DFT-PBEsol run on Ca2Zn4GeSi3 (P-4m2), neutral Ca vacancy, 30-atom cell finished: electronic density of states near the Fermi level (within about 0.4 eV) = 0.229 states/eV per atom
r²SCAN+D3(BJ) run on monoclinic Y2ScZr3N6 (C2/m, no. 12), neutral N_i defect, supercell size: 36 atoms finished: electronic density of states near the Fermi level (within about 0.4 eV) = 0.236 states/eV per atom